Compound & Space group & Method & Calculated G₀W₀ gap [eV] \\
\hline
Na2BeI4 & I-42m & G0W0@r²SCAN & 6.49 \\